Calculated properties

Ca2Pd2Sb in C2/c | r2SCAN meta-GGA | formation energy -0.91 eV atom⁻¹
CaRhCu in Imma | r2SCAN+rVV10 | formation energy -0.33 eV atom⁻¹
Sc<sub>2</sub>ZnO in R-3m | r2SCAN meta-GGA | formation energy -1.69 eV atom⁻¹
Ag<sub>2</sub>GeSe<sub>2</sub>S in Cmc2<sub>1</sub> | r2SCAN+rVV10 | formation energy -0.22 eV atom⁻¹
Sr<sub>8</sub>Cu<sub>7</sub>BeF<sub>32</sub> in Immm | r2SCAN+U | formation energy -3.15 eV atom⁻¹
Co<sub>13</sub>Ir<sub>2</sub> in P-1 | r2SCAN meta-GGA | formation energy 0.02 eV atom⁻¹
Zn<sub>16</sub>Nb<sub>7</sub>PN<sub>24</sub> in Pm | r2SCANh | formation energy -0.62 eV atom⁻¹
BaSiN2 in Cmce | r2SCAN+rVV10 | formation energy -1.45 eV atom⁻¹